Simulation summary

We ran r2SCAN meta-GGA on Ni8Pt2Sb (space group C2/m) and found that its nickel 3d occupation number per atom is 8.8, its band center ε_3d − E_F of occupied Ni states is -2.00 eV, its platinum 5d occupation number per atom is 9.0, its band center ε_5d − E_F of occupied Pt states is -3.91 eV, its antimony 5s occupation number per atom is 1.6 and its band center ε_5s − E_F of occupied Sb states is -11.14 eV.
We ran r2SCAN meta-GGA on Y2ScCu4Ge2Si2 (space group Immm) and found that its C44 is 79.5 GPa, its C55 is 77.5 GPa and its C66 is 99.0 GPa.
We ran r2SCAN meta-GGA on CuScZrSe4 (space group Imma) and found that its C11 is 121 GPa, its C12 is 43.6 GPa, its C13 is 55.1 GPa, its C22 is 110 GPa, its C23 is 58.7 GPa and its C33 is 101 GPa.
We ran r2SCAN meta-GGA on Co2Ni2Rh (space group C2/m) and found that its imaginary part of the dielectric constant due to interband transitions at 3 eV is 15 and its imaginary part of the dielectric constant due to interband transitions at 5 eV is 4.9.
We ran r2SCAN meta-GGA on K2MgBe2Se4 (space group C2/m) and found that its atomic volume is 23 A^3/atom.
We ran r2SCAN meta-GGA on NiPt2Au (space group P4/mmm) and found that its nickel 3d occupation number per atom is 8.6, its band center ε_3d − E_F of occupied Ni states is -2.40 eV, its platinum 5d occupation number per atom is 9.1, its band center ε_5d − E_F of occupied Pt states is -3.22 eV, its gold 5d occupation number per atom is 9.7 and its band center ε_5d − E_F of occupied Au states is -4.36 eV.
We ran r²SCAN+rVV10 on FeMoTe2 (space group P3m1) and found that its formation energy is -0.1 eV/atom.
When MnCoNiSi (space group F-43m) is calculated with r2SCAN meta-GGA, the magnetic moment is 1.5 μB per atom.
When Ag3MgF7 (space group C2/m) is calculated with r2SCAN meta-GGA, the silver 4d occupation number per atom is 9.5, the centre of gravity of the occupied Ag 4d states with respect to the top of the valence band is -2.06 eV, the fluorine 2p occupation number per atom is 5.7 and the centre of gravity of the occupied F 2p states with respect to the top of the valence band is -3.71 eV.
We ran r2SCAN meta-GGA on HfTiPd6 (space group P4/mmm) and found that its bulk elastic modulus is 196 GPa.
We ran r²SCAN+U on NbWO4 (space group Cmmm) and found that its computed energy band gap is 0.2 eV.
When Mg8ZnIn5 (space group I-4) is calculated with r2SCAN meta-GGA, the formation energy is 0.0 eV/atom.